Calculated properties

complex formation equilibrium C2H3N3 + [Co(H2O)6]²⁺ ⇌ [Co(C2H3N3)(H2O)5]²⁺ + H2O in aqueous medium, ligand, in any protonation state: 1,2,3-triazole | r²SCAN-D4/SMD//B3LYP-D4 with 12 explicit outer waters (remark: the same calculation in ωB97M-V/SMD missed its lab check; the method's mean absolute error on like measurements is 1.9 log units) | log10 of the binding constant at 25 °C 2.0